gaseous AlMe(NHMe) (name: methyl(methylamido)aluminium) was studied in ωB97M-V//ωB97X-D3(BJ), where its Al 3s character of the excess-electron orbital in the relaxed anion equals 38 %, its Al 3p character of the excess-electron orbital in the relaxed anion equals 34 %, its C 2p character of the excess-electron orbital in the relaxed anion equals 9 %, its H 1s character of the excess-electron orbital in the relaxed anion equals 5 %, its fraction of the excess-electron orbital not spanned by the occupied free-atom shells at the anion equilibrium geometry equals 9 % and its rms radius of the anion orbital holding the extra electron after geometry relaxation equals 2.2 angstrom.
Within r²SCAN, an O atom (bonded to 1 In and 3 Zn; 2.77 Å from the defect) at interstitial H (charge -1; as H on metal; nearest metals Zn at 1.7 Å, Zn at 1.8 Å, In at 2.8 Å, Zn at 2.9 Å and Zn at 3.1 Å) in In-Zn-O in the amorphous phase (In:Zn at. ratio 1:1) (remark: not checked against measurements; a learned potential made the glass; usually not the lowest form at this charge; without the cell's charged background, about 0.2 eV higher per unit of positive charge; with the core hole its sign may differ) is found to have an initial-state oxygen 1s core-electron binding energy minus its mean value in the film without defects of -0.22 eV and an O 1s BE shift (initial state only, same atom, defective minus pristine) of -0.34 eV.
Within r2SCAN+rVV10, a vacuum-separated Hf0.5Zr0.5O2 (100) slab containing 6 cation planes and constructed from the non-centrosymmetric orthorhombic structure (space group Pca2_1) (c as the polar axis, Hf and Zr alternating plane by plane, each face of the 26 Å² slab cell carrying 1 × (NH instead of O)) (remark: not checked against measurements; sensitive to the arrangement of H) is found to have an electron potential energy in vacuum outside the positive polar surface minus that outside the negative one of -0.21 eV and a shift in bulk-based ionization potential from the bare-slab value (averaged over both surfaces) of -1.05 eV.
Within transition-state theory on rev-vdW-DF2//r2SCAN+rVV10, aniline adsorbed on pristine Cu(111) (0.88 nm² of surface per supercell) (remark: this method missed its lab check on desorption) is found to have an activation energy for molecular desorption from the Arrhenius equation at 250 °C of 0.76 eV, a base-10 logarithm of the rate constant for desorption of the intact molecule in s⁻¹ at 150 °C of 8.1, a base-10 logarithm of the rate constant for desorption of the intact molecule in s⁻¹ at 250 °C of 9.8, a base-10 logarithm of the rate constant for desorption of the intact molecule in s⁻¹ at 350 °C of 11.0 and a base-10 logarithm of the rate constant for desorption of the intact molecule in s⁻¹ at 450 °C of 11.8.
Within r2SCAN + T-matrix and Boltzmann transport, Mo on Al's site in zinc-blende AlP [F-43m] (charge +1, 2 unpaired electrons, no free-carrier scattering, 1e20 defects/cm³) (remark: this method missed its lab check on dopants that give free carriers; the defect's scattering is probably a little low; leaves out scattering by the defect's spin or reorientation) is found to have a lattice thermal conductivity κL at 300 K for a boundary mean free path of 20 nm of 10.8 W/(m·K), a lattice thermal conductivity κL at 300 K for a boundary mean free path of 100 nm of 20.9 W/(m·K) and a lattice thermal conductivity κL at 300 K for a boundary mean free path of 1000 nm of 33.3 W/(m·K).
a 6-atom Ti cluster on bare GaN(10-10) (lowest form found, unreacted with the surface) was studied in rev-vdW-DF2 (remark: the same calculation in r2SCAN+rVV10 missed its lab check; a larger cell may hold a lower, longer shape; rests on an intact structure that is metastable against reacting with the surface), where its −E_form per atom of the adsorbed cluster, relative to isolated adatoms (positive = stable) equals -0.05 eV, its energy required to detach a single atom from the cluster onto the bare surface as an isolated adatom equals 0.08 eV, its formation energy per metal atom (reference: bulk metal) equals 0.58 eV, its binding energy per atom relative to free atoms (positive = bound) equals 4.80 eV and its fragmentation energy into adsorbed clusters of 3 and 3 atoms equals -0.69 eV.
An O atom (bonded to 2 In and 1 Zn at 1.96 to 2.08 Å) in amorphous InGaZnO_x (In/Ga/Zn molar ratio 2/1/2) (no defects, quench #4) was studied in r2SCAN with semicore states (remark: such values missed their lab check; a learned potential made the glass), where its ¹⁷O quadrupolar coupling constant C_Q equals 5.85 MHz.
Zr2Ga3 [Fdd2] (crystal structure from r2SCAN, cell edges c, a, b in order of increasing length) was studied in GGA-PBEsol, where its ρλ along the a axis at constant λ equals 23.3 ×10⁻¹⁶ Ω m², its product of bulk resistivity and electron mean free path for current along b, with constant mean free path equals 27.2 ×10⁻¹⁶ Ω m², its c-axis ρ₀λ figure of merit in the constant-mean-free-path approximation equals 13.6 ×10⁻¹⁶ Ω m² and its resistivity × mean free path (constant MFP, based on direction-averaged conductivity) equals 19.5 ×10⁻¹⁶ Ω m².